GeSeSnTe [R3m, rhombohedral], (11-20) face, 8.5 Å slab; rev-vdW-DF2; electron affinity (EA) 4.0 eV
NiAs-type PV, (10-10) face, 13.4 Å slab; PET-OMAD-S (machine-learned potential); surface energy 1.8 J m⁻²